DFT results

| Compound | Space group | Case | Functional | Remark | Net spin on the atom (in its Voronoi cell) [electrons] |
|---|---|---|---|---|---|
| 4H-SiC | P63mc | Be on Si's site next to Ge on Si's site, 4H polytype, charge -1, spin 1/2, on the hexagonal site of Si and the hexagonal site of Si, about C1 symmetry, nucleus: C with 3 Si at 1.85 to 1.86 Å, with the most spin | r2SCAN on HSE06 geometries | - | 0.521 |
| hafnium dioxide | Pca21, orthorhombic | Si_Hf-H_i pair, charge 0, spin 1/2, about C1 symmetry, nucleus: Si with 3 O at 1.64 to 1.66 Å and 1 H at 1.88 Å, part of the defect and with the most spin | PBEsol on HSE06 geometries | this charge is never the stable one; the electron may be partly the host's own | 0.364 |